Calculated properties

Calculations on the tetragonal MgYAu₂(110) surface (space group P4/mmm) (4.8 Å film) with HSE12s (remark: doubtful) yield a mean density of states in a window of roughly ±0.2 eV centred on E_F of 0.683 states/eV per atom.

Calculations on a (0001) thin film of Pt₂Cu (about 13 Å thick, with Pd for the outermost Pt) with LDA (VWN) (remark: doubtful) yield a mean density of states in a window of roughly ±0.2 eV centred on E_F of 0.965 states/eV per atom.

With PBEsol, we obtain for the orthorhombic Pd₂PtGe₂(100) surface (space group Cmc2₁) (3.8 Å film) a mean density of states in a window of roughly ±0.2 eV centred on E_F of 0.658 states/eV per atom.

Calculations on a (101) thin film of Mg₃RhAg₂ (about 9 Å thick (on the ordered crystal's own axes), with Au for the outermost Ag) with r2SCAN yield a mean density of states in a window of roughly ±0.2 eV centred on E_F of 0.362 states/eV per atom.

With HISS, we obtain for the (100) surface of SrAg2SbAs (space group P4/nmm) (11.5 Å film) a mean density of states in a window of roughly ±0.2 eV centred on E_F of 0.370 states/eV per atom.

With optB86b-vdW, we obtain for a two-dimensional structure of orthorhombic TiTe₅ (space group Cmcm) (1 layer) a mean density of states in a window of roughly ±0.2 eV centred on E_F of 0.133 states/eV per atom.

With HSE06, we obtain for the monoclinic Pd₄AuSn(110) surface (space group C2/m) (7.1 Å film) (remark: doubtful) a mean density of states in a window of roughly ±0.2 eV centred on E_F of 0.342 states/eV per atom.

With r2SCAN, we obtain for the orthorhombic Ti₅NbZn₆(001) surface (space group Immm) (11.9 Å film) a mean density of states in a window of roughly ±0.2 eV centred on E_F of 0.635 states/eV per atom, a spin polarisation of the electronic states near the Fermi level of -3.05 % and a largest atomic spin magnetic moment of 1.327 μ_B.